r2SCAN+rVV10 gives AcBrClF (space group R3m) (calculated at 600 K) a third-order force as a percentage of the second-order force for classical thermal displacements of 26, a four-phonon share of heat-carrying phonon scattering in per cent of 22 and a percentage contribution of tunneling to thermal conductivity of 9.